Computed values

bare Pt(111) substrate, ordered monolayer of the phosphonic acid C4H11O3P (R-PO(OH)2 → RPO3* + H2, R = butyl), 4.28 molecules/nm², 2 per cell by rev-vdW-DF2 (remark: this kind of calculation missed its lab check; such tilts were far too large) → average angle between the molecular tails and the surface normal 42.5 °
bare CoSi2(111), ending in a Si-Co-Si trilayer, ordered monolayer of the thiol C4H10S (R-SH → RS* + ½ H2, R = butyl), 5.47 molecules/nm², 2 per cell by rev-vdW-DF2 (remark: this kind of calculation missed its lab check; such tilts were far too large) → average angle between the molecular tails and the surface normal 2.5 °